Calculated properties

DFT-HSE06 run on Sc2Co4MgZn in No. 38 finished: volume = 13.5 Å³/atom
SevenNet-l3i5 (machine-learned potential) run on Cs2K2CdAs2 in No. 166 finished: volume = 45.2 Å³/atom
DFT-PBEsol run on TaW2 in No. 12 finished: volume = 16.2 Å³/atom
DFT-r2SCAN run on Sc8C2O in No. 12 finished: volume = 18.1 Å³/atom
PBEsol+D3(BJ) run on Ga4PBi2Sb in No. 111 finished: volume = 26.8 Å³/atom
r2SCAN+rVV10 run on HfZrWTiTe8 in No. 5 finished: volume = 28.3 Å³/atom
DFT-r2SCAN run on Ca2CdAuZn4 in No. 6 finished: volume = 20.1 Å³/atom
DFT-r2SCAN run on V8Co in No. 139 finished: volume = 12.8 Å³/atom